Computed values

We ran r2SCAN+rVV10 shifted to the HSE06 gap on the indium gallium telluride InGaTe3 (No. 9) and found that its calculated offset of the absorption onset above the band gap is 0.26 eV, its optical absorption edge at 10 μm⁻¹ (direct transitions only) is 2.09 eV, its direct optical absorption coefficient α at λ = 589 nm is 10 per μm and its ideal solar cell efficiency for a 0.5 μm thick absorber with direct absorption only is 26.2 %.
When the rubidium samarium plutonium telluride Rb2SmPuTe4 (No. 10) is calculated with r2SCAN+rVV10 shifted to the HSE06 gap (remark: 4f levels left out), the calculated offset of the absorption onset above the band gap is 0.11 eV, the optical absorption edge at 10 μm⁻¹ (direct transitions only) is 2.71 eV, the direct optical absorption coefficient α at λ = 589 nm is 1.1 per μm and the ideal solar cell efficiency for a 0.5 μm thick absorber with direct absorption only is 19.2 %.
We ran r2SCAN shifted to the HSE06 gap on the lithium lead rhodium oxide Li2PbRh2O6 (No. 12) and found that its calculated offset of the absorption onset above the band gap is 0.45 eV, its optical absorption edge at 10 μm⁻¹ (direct transitions only) is 2.79 eV, its direct optical absorption coefficient α at λ = 589 nm is 0.00 per μm and its ideal solar cell efficiency for a 0.5 μm thick absorber with direct absorption only is 7.3 %.
When MnPtCl6 (C2) is calculated with r2SCAN+U+rVV10 shifted to the HSE06 gap, the calculated offset of the absorption onset above the band gap is 0.32 eV, the optical absorption edge at 10 μm⁻¹ (direct transitions only) is 3.06 eV, the direct optical absorption coefficient α at λ = 589 nm is 0.00 per μm and the ideal solar cell efficiency for a 0.5 μm thick absorber with direct absorption only is 5.3 %.
When the sodium vanadium chloride Na2VCl6 (No. 14) is calculated with r2SCAN+U shifted to the HSE06 gap, the calculated offset of the absorption onset above the band gap is 0.05 eV, the optical absorption edge at 10 μm⁻¹ (direct transitions only) is 3.03 eV, the direct optical absorption coefficient α at λ = 589 nm is 0.00 per μm and the ideal solar cell efficiency for a 0.5 μm thick absorber with direct absorption only is 11.1 %.
We ran r2SCAN+rVV10 shifted to the HSE06 gap on CuPt-ordered In2AsP (No. 160) and found that its calculated offset of the absorption onset above the band gap is 0.09 eV, its optical absorption edge at 10 μm⁻¹ (direct transitions only) is 2.32 eV, its direct optical absorption coefficient α at λ = 589 nm is 7.5 per μm and its ideal solar cell efficiency for a 0.5 μm thick absorber with direct absorption only is 25.0 %.
We ran r2SCAN shifted to the HSE06 gap + spin-orbit coupling on YbBr2 (Pbcn) and found that its calculated offset of the absorption onset above the band gap is 0.16 eV, its optical absorption edge at 10 μm⁻¹ (direct transitions only) is 3.34 eV, its direct optical absorption coefficient α at λ = 589 nm is 0.00 per μm and its ideal solar cell efficiency for a 0.5 μm thick absorber with direct absorption only is 7.4 %.
When CsMnZr6I14 (Cmce) is calculated with r2SCAN+rVV10 shifted to the HSE06 gap, the calculated offset of the absorption onset above the band gap is 0.10 eV, the optical absorption edge at 10 μm⁻¹ (direct transitions only) is 2.95 eV, the direct optical absorption coefficient α at λ = 589 nm is 0.015 per μm and the ideal solar cell efficiency for a 0.5 μm thick absorber with direct absorption only is 18.1 %.